[SevenNet-l3i5 (machine-learned potential)] stannite copper cadmium tin selenide, -2% uniaxial strain along [100]: energy relative to the unstrained cell = 0.909 meV/atom, uniaxial stress, positive in tension = -0.549 GPa
[MACE-MPA-0 (machine-learned potential)] RbYbSe₂ (space group R3̄m, no. 166), +0.5% biaxial strain in the (0001) plane (remark: doubtful: it relaxed to a cell whose proportions differ from the given one's by over 8%): energy relative to the unstrained cell = 0.186 meV/atom, mean in-plane stress, positive in tension = 0.186 GPa
[PET-OMat-S (machine-learned potential)] monoclinic ZrO2 (space group P21/c), +4.5% shear strain between [100] and [010]: energy relative to the unstrained cell = 8.630 meV/atom, shear stress = 5.043 GPa
[PET-OMat-S (machine-learned potential)] Cu2Al3 (space group P-3m1), -1.6% biaxial strain in the (10-10) plane: energy relative to the unstrained cell = 3.552 meV/atom, mean in-plane stress, positive in tension = -2.353 GPa
[r2SCAN+D3(BJ)] GeAsSe (space group Pnna, no. 52), +1.5% uniaxial strain along [100]: energy relative to the unstrained cell = 0.892 meV/atom, uniaxial stress, positive in tension = 0.742 GPa
[MACE-MPA-0 (machine-learned potential)] K₂MnCl₄Br₂ (space group I4/mmm, no. 139), +2.4% uniaxial strain along [001]: energy relative to the unstrained cell = 0.644 meV/atom, uniaxial stress, positive in tension = 0.310 GPa
[r2SCAN] In₄GaAlN₆ (space group P3, no. 143), +1.5% shear strain between [11-20] and [1-100]: energy relative to the unstrained cell = 0.702 meV/atom, shear stress = 1.080 GPa
[r2SCAN] Mg3Pb4S3Se4 (space group R3m), +3.38% shear strain between [11-20] and [0001]: energy relative to the unstrained cell = 3.555 meV/atom, shear stress = 1.373 GPa